Be5Te3Se2 (C2), (101) surface / r2SCAN+rVV10 / specific surface energy 0.60 J/m2
Zn2Ni3SbO8 (C2/m), (01-12) surface / DFT (r2SCAN) / specific surface energy 1.39 J/m2
CuAsTe (Pnma), (011) face / r2SCAN+rVV10 / specific surface energy 0.50 J/m2
Ag$_{2}$HgGeTe$_{3}$S (Cm), (20$\bar{1}$) face / r2SCAN+rVV10 / specific surface energy 0.41 J/m2